Simulation summary

## Cs₆HgTe₄ [No. 186]
r2SCAN+rVV10 results
incompressibility: 12 GPa